According to HSE06 on r2SCAN geometries, Be_i at the In-terminated core of the 30° Shockley partial in indium(III) phosphide (F-43m, no. 216) (Burgers vector 1/6⟨112⟩, line along ⟨110⟩, glide plane (111), core structure: glide set, with its core atoms paired along the line, one defect per 16.7 Å of line) (remark: not checked against measurements; includes the potential of a charged line, which depends on the cell) has a charge transition level ε(+2/0) at the dislocation core, relative to the bulk VBM of 1.06 eV.
According to HSE06 on r2SCAN geometries, substitutional Mn on the Al site at the Al core of the undissociated 60° dislocation in aluminum arsenide (F-43m, no. 216) (Burgers vector 1/2⟨110⟩, line along ⟨110⟩, glide plane (111), core structure: glide set, with a 5/7 ring and a single period, one defect per 16.1 Å of line) (remark: not checked against measurements; includes the potential of a charged line, which depends on the cell) has a charge transition level ε(0/-1) at the dislocation core, relative to the bulk VBM of 1.02 eV.